First-principles data

Within a collision-limit estimate on r2SCAN-D4//PBE0-D3(BJ), the gas-phase reaction Ti(NMe2)3(NSi2H6) → Ti(NMe2)3 + NSi2H6 (NSi2H6: disilylamido) (remark: not checked against measurements) is found to have an upper bound on log10(k∞/s⁻¹) at 200 °C of -26.1, an upper bound on log10(k∞/s⁻¹) at 300 °C of -18.1 and an upper bound on log10(k∞/s⁻¹) at 400 °C of -12.5.

the gas-phase reaction ZnMe2(PMe3) → ZnMe2 + PMe3 was studied in a collision-limit estimate on ωB97M-V//PBE0-D3(BJ) (remark: not checked against measurements; at the collision or kT/h limit), where its upper bound on log10(k∞/s⁻¹) at 200 °C equals 13.0.

Within a collision-limit estimate on r2SCAN-D4//PBE0-D3(BJ), the gas-phase reaction [SiCl2]2 → 2 SiCl2 (remark: not checked against measurements) is found to have an upper bound on log10(k∞/s⁻¹) at 200 °C of 6.3, an upper bound on log10(k∞/s⁻¹) at 300 °C of 8.3 and an upper bound on log10(k∞/s⁻¹) at 400 °C of 9.7.

Within a collision-limit estimate on r2SCAN-D4//PBE0-D3(BJ), the gas-phase reaction WMeF5 → WF5 + Me (remark: not checked against measurements) is found to have an upper bound on log10(k∞/s⁻¹) at 200 °C of -4.5, an upper bound on log10(k∞/s⁻¹) at 300 °C of -0.5 and an upper bound on log10(k∞/s⁻¹) at 400 °C of 2.2.

the gas-phase reaction SiF2(OH)2 → SiF(OH)2 + F was studied in a collision-limit estimate on ωB97M-V//PBE0-D3(BJ) (remark: not checked against measurements), where its upper bound on log10(k∞/s⁻¹) at 200 °C equals -58.1, its upper bound on log10(k∞/s⁻¹) at 300 °C equals -44.9 and its upper bound on log10(k∞/s⁻¹) at 400 °C equals -35.6.

the gas-phase reaction Si(NMe2)3(hmds) → Si(NMe2)3 + hmds (hmds: bis(trimethylsilyl)amido) was studied in a collision-limit estimate on ωB97M(2)//PBE0-D3(BJ) (remark: not checked against measurements), where its upper bound on log10(k∞/s⁻¹) at 200 °C equals -29.8, its upper bound on log10(k∞/s⁻¹) at 300 °C equals -20.6 and its upper bound on log10(k∞/s⁻¹) at 400 °C equals -14.1.

Within a collision-limit estimate on ωB97M-V//PBE0-D3(BJ), the gas-phase reaction Sn(thd)2 → Sn(thd) + thd (thd: 2,2,6,6-tetramethyl-3,5-heptanedionato) (remark: not checked against measurements) is found to have an upper bound on log10(k∞/s⁻¹) at 200 °C of -19.4, an upper bound on log10(k∞/s⁻¹) at 300 °C of -12.2 and an upper bound on log10(k∞/s⁻¹) at 400 °C of -7.1.

the gas-phase reaction GaH3 → GaH2 + H was studied in a collision-limit estimate on ωB97M-V//PBE0-D3(BJ) (remark: not checked against measurements), where its upper bound on log10(k∞/s⁻¹) at 200 °C equals -20.2, its upper bound on log10(k∞/s⁻¹) at 300 °C equals -13.7 and its upper bound on log10(k∞/s⁻¹) at 400 °C equals -9.1.

Within a collision-limit estimate on CCSD(T)//PBE0-D3(BJ), the gas-phase reaction HfCl2(NH2)2 → HfCl2(NH2) + NH2 (remark: not checked against measurements) is found to have an upper bound on log10(k∞/s⁻¹) at 200 °C of -30.9, an upper bound on log10(k∞/s⁻¹) at 300 °C of -22.4 and an upper bound on log10(k∞/s⁻¹) at 400 °C of -16.5.

the gas-phase reaction Pb(NH2)2 → Pb(NH2) + NH2 was studied in a collision-limit estimate on ωB97M-V//PBE0-D3(BJ) (remark: not checked against measurements), where its upper bound on log10(k∞/s⁻¹) at 200 °C equals -10.6, its upper bound on log10(k∞/s⁻¹) at 300 °C equals -5.8 and its upper bound on log10(k∞/s⁻¹) at 400 °C equals -2.4.

Within a collision-limit estimate on r2SCAN-D4//PBE0-D3(BJ), the gas-phase reaction [GaMe2(OtBu)]2 → 2 GaMe2(OtBu) (remark: not checked against measurements) is found to have an upper bound on log10(k∞/s⁻¹) at 200 °C of -0.4, an upper bound on log10(k∞/s⁻¹) at 300 °C of 3.3 and an upper bound on log10(k∞/s⁻¹) at 400 °C of 5.9.

Within a collision-limit estimate on ωB97M(2)//PBE0-D3(BJ), the gas-phase reaction InCl2(NEtMe) → InCl2 + NEtMe (remark: not checked against measurements) is found to have an upper bound on log10(k∞/s⁻¹) at 200 °C of -7.0, an upper bound on log10(k∞/s⁻¹) at 300 °C of -2.3 and an upper bound on log10(k∞/s⁻¹) at 400 °C of 0.9.

Within a collision-limit estimate on r2SCAN-D4//PBE0-D3(BJ), the gas-phase reaction Si(SiH3)F3 → SiF3 + SiH3 (remark: not checked against measurements) is found to have an upper bound on log10(k∞/s⁻¹) at 200 °C of -17.0, an upper bound on log10(k∞/s⁻¹) at 300 °C of -10.9 and an upper bound on log10(k∞/s⁻¹) at 400 °C of -6.6.

the gas-phase reaction W(NH2)6 → W(NH2)5 + NH2 was studied in a collision-limit estimate on CCSD(T)//PBE0-D3(BJ) (remark: not checked against measurements), where its upper bound on log10(k∞/s⁻¹) at 200 °C equals -4.0, its upper bound on log10(k∞/s⁻¹) at 300 °C equals 0.2 and its upper bound on log10(k∞/s⁻¹) at 400 °C equals 3.2.

Within a collision-limit estimate on ωB97M-V//PBE0-D3(BJ), the gas-phase reaction MoEt6 → MoEt5 + Et (remark: not checked against measurements; at the collision or kT/h limit) is found to have an upper bound on log10(k∞/s⁻¹) at 300 °C of 13.1.

Within a collision-limit estimate on ωB97M(2)//PBE0-D3(BJ), the gas-phase reaction InMe2(NH2) → InMe2 + NH2 (remark: not checked against measurements) is found to have an upper bound on log10(k∞/s⁻¹) at 200 °C of -18.0, an upper bound on log10(k∞/s⁻¹) at 300 °C of -11.7 and an upper bound on log10(k∞/s⁻¹) at 400 °C of -7.3.

Within a collision-limit estimate on PBE0-D3(BJ), the gas-phase reaction LaCp2(tBu) → LaCp2 + tBu (remark: not checked against measurements) is found to have an upper bound on log10(k∞/s⁻¹) at 200 °C of -3.4, an upper bound on log10(k∞/s⁻¹) at 300 °C of 0.6 and an upper bound on log10(k∞/s⁻¹) at 400 °C of 3.5.

Within a collision-limit estimate on PBE0-D3(BJ), the gas-phase reaction SiH3(hmds) → SiH3 + hmds (hmds: bis(trimethylsilyl)amido) (remark: not checked against measurements) is found to have an upper bound on log10(k∞/s⁻¹) at 200 °C of -27.8, an upper bound on log10(k∞/s⁻¹) at 300 °C of -19.5 and an upper bound on log10(k∞/s⁻¹) at 400 °C of -13.7.

Within a collision-limit estimate on ωB97M(2)//PBE0-D3(BJ), the gas-phase reaction Fe(CO)4(CNMe) → Fe(CO)4 + CNMe (CNMe: methyl isocyanide) (remark: not checked against measurements; far from the other functionals; a ground state's spin is unsure) is found to have an upper bound on log10(k∞/s⁻¹) at 200 °C of -12.0, an upper bound on log10(k∞/s⁻¹) at 300 °C of -6.6 and an upper bound on log10(k∞/s⁻¹) at 400 °C of -2.8.

the gas-phase reaction [Y(OSiMe3)3]2 → 2 Y(OSiMe3)3 was studied in a collision-limit estimate on ωB97M-V//PBE0-D3(BJ) (remark: not checked against measurements), where its upper bound on log10(k∞/s⁻¹) at 200 °C equals -8.0, its upper bound on log10(k∞/s⁻¹) at 300 °C equals -1.9 and its upper bound on log10(k∞/s⁻¹) at 400 °C equals 2.3.

the gas-phase reaction MoF3Cl2 → MoF2Cl2 + F was studied in a collision-limit estimate on ωB97M(2)//PBE0-D3(BJ) (remark: not checked against measurements), where its upper bound on log10(k∞/s⁻¹) at 200 °C equals -22.7, its upper bound on log10(k∞/s⁻¹) at 300 °C equals -15.7 and its upper bound on log10(k∞/s⁻¹) at 400 °C equals -10.8.

the gas-phase reaction Ir(Me-amd)3 → Ir(Me-amd)2 + Me-amd (Me-amd: N,N'-dimethylacetamidinato) was studied in a collision-limit estimate on ωB97M(2)//PBE0-D3(BJ) (remark: not checked against measurements), where its upper bound on log10(k∞/s⁻¹) at 200 °C equals -11.6, its upper bound on log10(k∞/s⁻¹) at 300 °C equals -6.0 and its upper bound on log10(k∞/s⁻¹) at 400 °C equals -2.1.

Within a collision-limit estimate on ωB97M(2)//PBE0-D3(BJ), the gas-phase reaction LaCl3(NH2Me) → LaCl3 + MeNH2 (remark: not checked against measurements) is found to have an upper bound on log10(k∞/s⁻¹) at 200 °C of 3.5, an upper bound on log10(k∞/s⁻¹) at 300 °C of 6.1 and an upper bound on log10(k∞/s⁻¹) at 400 °C of 7.9.

Within a collision-limit estimate on PBE0-D3(BJ), the gas-phase reaction TeMe(NEtMe) → TeMe + NEtMe (remark: not checked against measurements; spin-orbit coupling is treated only roughly) is found to have an upper bound on log10(k∞/s⁻¹) at 200 °C of 1.2, an upper bound on log10(k∞/s⁻¹) at 300 °C of 4.3 and an upper bound on log10(k∞/s⁻¹) at 400 °C of 6.4.

the gas-phase reaction ZrEt4 → ZrEt3 + Et was studied in a collision-limit estimate on CCSD(T)//PBE0-D3(BJ) (remark: not checked against measurements), where its upper bound on log10(k∞/s⁻¹) at 200 °C equals -12.7, its upper bound on log10(k∞/s⁻¹) at 300 °C equals -7.0 and its upper bound on log10(k∞/s⁻¹) at 400 °C equals -3.1.

the gas-phase reaction Sc(SMe)3 → Sc(SMe)2 + SMe was studied in a collision-limit estimate on CCSD(T)//PBE0-D3(BJ) (remark: not checked against measurements), where its upper bound on log10(k∞/s⁻¹) at 200 °C equals -22.7, its upper bound on log10(k∞/s⁻¹) at 300 °C equals -15.5 and its upper bound on log10(k∞/s⁻¹) at 400 °C equals -10.4.

the gas-phase reaction SiMe3(OAc) → SiMe3 + OAc was studied in a collision-limit estimate on PBE0-D3(BJ) (remark: not checked against measurements), where its upper bound on log10(k∞/s⁻¹) at 200 °C equals -33.6, its upper bound on log10(k∞/s⁻¹) at 300 °C equals -24.3 and its upper bound on log10(k∞/s⁻¹) at 400 °C equals -17.8.

the gas-phase reaction TeH(NHMe) → TeH + NHMe was studied in a collision-limit estimate on r2SCAN-D4//PBE0-D3(BJ) (remark: not checked against measurements; spin-orbit coupling is treated only roughly), where its upper bound on log10(k∞/s⁻¹) at 200 °C equals -1.0, its upper bound on log10(k∞/s⁻¹) at 300 °C equals 2.2 and its upper bound on log10(k∞/s⁻¹) at 400 °C equals 4.4.

Within a collision-limit estimate on ωB97M(2)//PBE0-D3(BJ), the gas-phase reaction SiH3(NSi2H6) → SiH3 + NSi2H6 (NSi2H6: disilylamido) (remark: not checked against measurements) is found to have an upper bound on log10(k∞/s⁻¹) at 200 °C of -31.7, an upper bound on log10(k∞/s⁻¹) at 300 °C of -22.9 and an upper bound on log10(k∞/s⁻¹) at 400 °C of -16.7.

Within a collision-limit estimate on CCSD(T)//PBE0-D3(BJ), the gas-phase reaction NbOCl3 → NbOCl2 + Cl (remark: not checked against measurements) is found to have an upper bound on log10(k∞/s⁻¹) at 200 °C of -29.5, an upper bound on log10(k∞/s⁻¹) at 300 °C of -21.3 and an upper bound on log10(k∞/s⁻¹) at 400 °C of -15.5.

Within a collision-limit estimate on ωB97M-V//PBE0-D3(BJ), the gas-phase reaction TaO(NEt2)3 → TaO(NEt2)2 + NEt2 (remark: not checked against measurements) is found to have an upper bound on log10(k∞/s⁻¹) at 200 °C of -21.1, an upper bound on log10(k∞/s⁻¹) at 300 °C of -13.7 and an upper bound on log10(k∞/s⁻¹) at 400 °C of -8.5.

Within a collision-limit estimate on ωB97M-V//PBE0-D3(BJ), the gas-phase reaction InCl3(NMe3) → InCl3 + NMe3 (remark: not checked against measurements) is found to have an upper bound on log10(k∞/s⁻¹) at 200 °C of 1.9, an upper bound on log10(k∞/s⁻¹) at 300 °C of 4.8 and an upper bound on log10(k∞/s⁻¹) at 400 °C of 6.9.